Compound  Space group  System  Method  Remark  Result  measured
LaRu2GeP  I4mm, tetragonal  -  r2SCAN+SOC  -  DOS near EF (about ±0.2 eV) 0.423 states/eV per atom  -
In4N2PSb  Amm2, orthorhombic  -  r2SCAN meta-GGA  -  cell length a 3.848 angstrom; unit-cell edge length b 8.011 angstrom; cell length c 11.46 angstrom  -
Lu3Sc3Se4S4  P-1, triclinic  -  MS1  -  calculated energy band gap 0.00 eV  -
ScTi3In3  P63/m  (10-10) surface, 14.2 Å film  r2SCAN+D3(BJ)-ATM  -  DOS near EF (about ±0.2 eV) 1.071 states/eV per atom  -
RhPCl2  -  Si-for-P substitution (Si_P) in a sheet, on 1 of 9 sublattice sites  DFT (PBEsol)  doubtful  work function Φ 6.55 eV  -
Fe6Co  R-3m, rhombohedral  -  BEEF-vdW  -  calculated energy band gap 0.00 eV  -
Ag2MnSbSe4  Pmn2_1, orthorhombic  -  HISS  doubtful: the cells may be in different spin or electronic states, so their differences needn't come from the stated change  maximum spin magnetic moment on a single atom 4.333 μ_B  -
In9Sn2Bi  P4/mmm, tetragonal  neutral antisite In on the Sn sublattice (In_Sn), supercell size: 24 atoms, reference: pure elements  PET-OMat-S (machine-learned potential)  doubtful: it relaxed to a cell whose proportions differ from the given one's by over 8%  E_form -0.06 eV  -
Ir2NiCu2Al3  Cmm2, orthorhombic  neutral N at an interstitial site (N_i), supercell size: 32 atoms, reference: pure elements  TM  doubtful: it includes the strain energy of another functional's geometry  E_form 1.29 eV  -
MgSc3Zn(010)  Cmcm, orthorhombic  9.5 Å thick layer  DFT (PBEsol)  -  work function Φ 3.26 eV  -
orthorhombic NiGe  Pnma  (001) surface, 11.5 Å film  r2SCAN meta-GGA  -  specific surface energy 1.58 J m⁻²  -
MgGa2GeN4(100)  I-42m, tetragonal  9.2 Å thick layer  HSE12  -  valence band maximum below the vacuum level 6.84 eV  -
HfPd3(0001)  R-3m, rhombohedral  11.5 Å thick layer  r2SCAN meta-GGA  -  specific surface energy 1.67 J m⁻²  -
Sc3Ru4In  C2/m, monoclinic  -  r2SCAN meta-GGA  -  mean atomic volume 16.3 Å³ per atom  -
NbC  P-6m2, hexagonal  -  DFT-LDA  -  calculated energy band gap 0.00 eV  NbC (phase not stated): band gap 0 eV (a metal, no gap)
Ca2ScO3  -  thin film exposing the (001) face, around 10 Å thick, {110} surface in the parent cubic setting  vdW-DF-cx  -  work function Φ 3.36 eV  -
InAl5(110)  P4/mmm, tetragonal  6.3 Å thick layer  r2SCAN meta-GGA  doubtful  DOS near EF (about ±0.2 eV) 0.376 states/eV per atom  -
KLiCu2Cl4  I222  (010) surface, 11.0 Å film  HSE06 hybrid DFT  -  specific surface energy 0.06 J m⁻²  -
In2BSb3  I-4m2, tetragonal  -  r2SCAN meta-GGA  -  DOS near EF (about ±0.2 eV) 0.088 states/eV per atom  -
V2Sn  I4/mmm  (100) surface, 4.8 Å film  r2SCAN meta-GGA  -  work function Φ 3.88 eV  -
GeSnSiC3  P1, triclinic  -  r2SCAN meta-GGA  -  avg. distance from Sn to its 2 NNs 2.201 angstrom  -
Y3Sc2InN6(010)  Cmmm, orthorhombic  21.3 Å thick layer  HSE06 hybrid DFT  -  ⟨dNN⟩ 2.284 angstrom; slab thickness d between the centres of the outermost atoms 19.07 angstrom; separation of the closest pair of atoms 2.165 angstrom  -
Ti4V2Co5Ir  Cm, monoclinic  -  DFT (PBEsol)  -  volumetric mass density 8.454 g/cm3; ⟨dNN⟩ 2.508 angstrom; cell length a 13.79 angstrom; unit-cell edge length b 4.163 angstrom; cell length c 5.898 angstrom; ∠(a, c) of the conventional cell 115.2 deg  -
FeSi-type PtAl  -  Ir-for-Pt substitution (Ir_Pt), on 1 of 16 sublattice sites  optB86b-vdW  -  DOS near EF (about ±0.4 eV) 0.290 states/eV per atom  -
TaNbW2  F-43m, cubic  Ti-for-Nb substitution (Ti_Nb), on 1 of 8 sublattice sites  BLYP  -  DOS near EF (about ±0.4 eV) 0.735 states/eV per atom  -
MoOCl3  P21/c  neutral O vacancy, 40-atom cell  r2SCAN+rVV10  -  total spin magnetic moment of the cell 10 μ_B; maximum spin magnetic moment on a single atom 2.068 μ_B  -
La3Co3Bi  P63/m  -  r2SCAN meta-GGA  -  mean atomic volume 25.5 Å³ per atom  -
Hf2CuGe  P2_1/m, monoclinic  -  PET-OMat-S (machine-learned potential)  -  G_VRH 65.85 GPa; aggregate Young's modulus Y (VRH) 169.2 GPa; ν (Hill average) 0.285; aggregate compressional wave velocity VP 4.371 km/s; transverse wave speed cT in a polycrystalline solid 2.398 km/s; Debye temperature ΘD from the average sound velocity 304.4 K  -
Ti2Co3NiSiGe3  P1, triclinic  -  HSE06 hybrid DFT  -  heat of formation -0.24 eV atom⁻¹  -
RhCu2Al3  P4/mmm  (101) surface, 11.4 Å film  r2SCAN meta-GGA  -  specific surface energy 1.71 J m⁻²  -
TiMoSe4  Cm, monoclinic  2D sheet, layer count 3  vdW-DF3-opt2  -  work function Φ 5.88 eV  -
Pd2Pt2SiGe  Imma, orthorhombic  -  DFT (PBEsol)  -  DOS near EF (about ±0.4 eV) 0.208 states/eV per atom; highest zone-center phonon frequency of the computed cell 420.0 cm^-1; mixing energy relative to PdPtGe and PdPtSi in the P4/nmm structure 4.160 meV per atom  -